V-Co-Ga compound VCo4Ga5 (No. 123) | DFT (r2SCAN) | bulk modulus: 157 GPa
TlCu(CO3)(OH) (No. 176) | r²SCAN+rVV10 | bulk modulus: 33 GPa
Sc-Ti-Rh compound ScTiRh (No. 129) | DFT (r2SCAN) | bulk modulus: 123 GPa
Sr2AgCuF8 (P-1) | DFT (r2SCAN) | bulk modulus: 49 GPa